Computed values

NbS2Cl2 (C2/m, #12), 2D sheet, 1 layer thick by PET-MAD-S 1.6+D3(BJ) (machine-learned potential) -> cleavage energy E_cl 0.29 J m⁻²
MoSeTe (R3m, #160), 2D sheet, 1 layer thick by r²SCAN+D3(BJ) -> cleavage energy E_cl 0.47 J m⁻²
Pt3SeS5 (R3, #146), 2D sheet, 1 layer thick by PBE+D3(BJ) -> cleavage energy E_cl 0.59 J m⁻²
alpha-platinum dioxide (P-3m1, #164), 2D sheet, 2 layers thick by PBE+D3(BJ) -> cleavage energy E_cl 0.49 J m⁻²
MoSSe (P-3m1), sheet, 2 layers by PBE+D3(BJ) -> cleavage energy E_cl 0.52 J m⁻²
HfSeTe (P2/m, #10), 2D sheet, 1 layer thick by PET-OMAD-S+D3(BJ) (machine-learned potential) -> cleavage energy E_cl 0.75 J m⁻²
CdCl2-type cobalt chloride, 2D sheet, 4 layers thick by vdW-DF-cx -> cleavage energy E_cl 0.29 J m⁻²
Ga2TeSe (P-3m1, #164), 2D sheet, 3 layers thick by PET-MAD-S 1.6+D3(BJ) (machine-learned potential) -> cleavage energy E_cl 0.29 J m⁻²
BiSbSe3 (R3m, #160), 2D sheet, 3 layers thick by SevenNet-0+D3(BJ) (machine-learned potential) -> cleavage energy E_cl 0.41 J m⁻²
CuSn3O4 (Pmm2, #25), 2D sheet, 2 layers thick by r²SCAN+rVV10 -> cleavage energy E_cl 0.44 J m⁻²
graphite (carbon) (P6_3/mmc, #194), 2D sheet, 5 layers thick by LDA (remark: doubtful) -> cleavage energy E_cl 0.20 J m⁻²
Hf2ZrSe6 (C2/m, #12), 2D sheet, 1 layer thick by MACE-MPA-0+D3(BJ) (machine-learned potential) -> cleavage energy E_cl 0.43 J m⁻²
SnSSe (C2/m, #12), 2D sheet, 3 layers thick by PBE+D3(BJ) -> cleavage energy E_cl 0.35 J m⁻²
AuAsP2Se7 (C2), sheet, 1 layer by PBE+D3(BJ) -> cleavage energy E_cl 0.34 J m⁻²
alpha-GeSe (Pnma), sheet, 2 layers by rev-vdW-DF2 -> cleavage energy E_cl 0.50 J m⁻²
YNbSe4 (P2/m), sheet, 1 layer by PBE+D3(BJ) -> cleavage energy E_cl 0.50 J m⁻²
TlGa3Ge4Te4 (Cm, #8), 2D sheet, 2 layers thick by PBE+D3(BJ) (remark: doubtful) -> cleavage energy E_cl 0.40 J m⁻²
In5GaSe6 (Cm, #8), 2D sheet, 1 layer thick by PBE+D3(BJ) -> cleavage energy E_cl 0.31 J m⁻²
NbWS2Se2 (Cm, #8), 2D sheet, 1 layer thick by PBE+D3(BJ) -> cleavage energy E_cl 0.63 J m⁻²
TaSe2 (tantalum diselenide) (P6_3/mmc, #194), 2D sheet, 2 layers thick by PBE (remark: doubtful: it includes the strain energy of another functional's geometry) -> cleavage energy E_cl -0.08 J m⁻²
alpha-titanium trichloride (R-3, #148), 2D sheet, 1 layer thick by optB88-vdW -> cleavage energy E_cl 0.38 J m⁻²
WTe2 (tungsten ditelluride) (Pmn2_1, #31), 2D sheet, 2 layers thick by PBE+D3(BJ) -> cleavage energy E_cl 0.59 J m⁻²
Sb2Te3 (antimony telluride) (R-3m, #166), 2D sheet, 3 layers thick by PBE+D3(BJ) -> cleavage energy E_cl 0.48 J m⁻²
Hf2Sn2S3Se5 (Cm, #8), 2D sheet, 1 layer thick by PBE+D3(BJ) -> cleavage energy E_cl 0.37 J m⁻²